Crystal & System & Method & Remark & Log10 of the equilibrium fractional coverage by the intact molecule, ignoring reactions (250 °C) \\
\hline
wurtzite-type CoO(0001) surface with a bridging OH coverage of 5.7 nm⁻² (model of the native oxide of Co) & tricarbonyl(trimethylenemethane)ruthenium adsorbed on a full inhibitor layer of butylphosphonic acid (bound by BuPO3H2 → PC4H10O3* + H*; 2.8 per nm²), less one molecule per cell,, 1.40 nm² supercell, gas pressure 10 Pa & transition-state theory on rev-vdW-DF2//r2SCAN+rVV10 & not checked against measurements; this method nearly closes the oxide's gap; with estimated vibrations & -6.4 \\
TiN(111):NH (one NH in each N site of the next layer to grow) & MoOCl4 adsorbed, 0.93 nm² supercell, gas pressure 10 Pa & transition-state theory on rev-vdW-DF2//r2SCAN+rVV10 & not checked against measurements; crowded by its periodic images; the adsorbed molecule is an ion & 0.0 \\
SiO$_2$(101) in the α-cristobalite phase functionalized with Si-H groups at 4.9 nm⁻² & bis(ethylbenzene)molybdenum adsorbed, 1.63 nm² supercell, gas pressure 10 Pa & transition-state theory on rev-vdW-DF2//r2SCAN+rVV10 & not checked against measurements & -9.8 \\
Si$_{0.5}$Ge$_{0.5}$(100) whose mixed Si-Ge dimers bear OH on Si and H on Ge, on alternating sides of the row & MoF6 adsorbed, 1.22 nm² supercell, gas pressure 10 Pa & transition-state theory on rev-vdW-DF2//r2SCAN+rVV10 & not checked against measurements; an electron probably moves on adsorption; one random arrangement of the alloy & -3.4 \\
bare amorphous Al$_2$O$_3$ surface & tetrakis(tert-butoxo)hafnium adsorbed, 1.11 nm² supercell, gas pressure 10 Pa & transition-state theory on ωB97M-V//r2SCAN+rVV10 & not checked against measurements; crowded by its periodic images; one patch of a glass that a learned potential made & 0.0 \\
amorphous HfO$_2$ with 6.7 OH per 100 Å² of surface & tetrakis(dimethylamido)hafnium adsorbed on a full inhibitor layer of 1-hexyne (bound by BuCCH + OH* → C6H9* + H2O; 5.0 per nm²), 1.19 nm² supercell, gas pressure 10 Pa & transition-state theory on ωB97M-V//r2SCAN+rVV10 & not checked against measurements; one patch of a glass that a learned potential made; with estimated vibrations & -7.6 \\
pristine Cu(111) & (1-ethyl-1,4-cyclohexadiene)(ethylbenzene)ruthenium adsorbed on a full inhibitor layer of butanethiol (bound by BuSH → C4H9S* + ½ H2; 6.1 per nm²), less one molecule per cell,, 1.48 nm² supercell, gas pressure 10 Pa & transition-state theory on r2SCAN+rVV10 & not checked against measurements; with estimated vibrations & -9.5 \\
amorphous WO3 with 4.1 OH per nm² (a model of tungsten's native oxide), carrying the product of MoO2(acac)2 → MoO2(acac)* + acac* & H2 adsorbed, 1.46 nm² supercell, gas pressure 10 Pa & transition-state theory on ωB97M-V//r2SCAN+rVV10 & not checked against measurements; one patch of a glass that a learned potential made; the precursor's own reaction is doubtful & -7.5 \\